DFT results

Calculations on orthorhombic MnCr2O5 in Cmcm with r2SCAN+rVV10 yield a formation enthalpy of -2.3 eV atom⁻¹.
With DFT (r2SCAN), we obtain for MoNiB in Pnma a formation enthalpy of -0.4 eV atom⁻¹.
Calculations on rhombohedral Mg20Sb13 in R-3m with r2SCAN+rVV10 yield a formation enthalpy of -0.4 eV atom⁻¹.
With r2SCAN+D4, we obtain for rhombohedral Hf2N3H2 in R-3m a cell volume per atom of 10 Å³ per atom.
Calculations on orthorhombic Na9Al3Sb2As4 in Ibam with r2SCAN+rVV10 yield a G of 13 GPa and a modulus of elasticity of 33 GPa.
With DFT (r2SCAN), we obtain for monoclinic Na4Pd2Pt2InGa in P2/m a G of 19 GPa and a modulus of elasticity of 50 GPa.
With r2SCAN+rVV10, we obtain for HfNb3S2 in Pmma a cell volume per atom of 18 Å³ per atom.
With DFT (r2SCAN), we obtain for monoclinic CsK6Lu7Hf5O24 in C2/m an average sound velocity vm of 1.76 km/s, a longitudinal sound velocity along the fastest direction of 5.92 km/s, a slowest speed of sound in any crystal direction of 0.83 km/s, a polycrystalline specific acoustic impedance ρv_L of 24.8 MRayl and a κ_min (Cahill, 300 K) of 0.64 W/(m K).